Simulation summary

Q: What does r2SCAN give for Cu2FeGa [P4/mmm]?
A: The position of the reflectivity dip is 550 nm and the reflectance at the dip is 63 %.

Q: What does r2SCAN give for Hf5TaRu6 [Immm]?
A: The ΔEf is -0.8 eV atom⁻¹.